Simulation summary

KLiO (space group P4/nmm) (temperature: 300) was studied in r2SCAN meta-GGA, where its r2SCAN-BTE phonon thermal conductivity at 300 K, maximised over all directions equals 4.50 W/(m·K), its lattice contribution to the thermal conductivity along the least conducting axis at 300 K, calculated by solving the BTE with the r²SCAN functional equals 2.10 W/(m·K), its ratio of maximum to minimum directional lattice thermal conductivity at 300 K from the Boltzmann transport equation with the r2SCAN functional equals 2.14, its r2SCAN-BTE orientationally averaged lattice thermal conductivity at 300 K in the isotopically pure limit equals 3.73 W/(m·K), its mean fractional phonon linewidth at T = 300 K from r²SCAN Boltzmann transport calculations equals 4.9 % and its Λ at κ_cum/κL = 0.5 (r2SCAN phonon BTE, 300 K) equals 5.7 nm.
Within r2SCAN meta-GGA, C₂K₂MgO₆ (space group R3̄m, #166) is found to have a r2SCAN-BTE phonon thermal conductivity at 300 K, maximised over all directions of 2.74 W/(m·K), a Λ at κ_cum/κL = 0.5 (r2SCAN phonon BTE, 300 K) of 4.7 nm and a r2SCAN-BTE orientationally averaged lattice thermal conductivity at 300 K in the isotopically pure limit of 2.30 W/(m·K).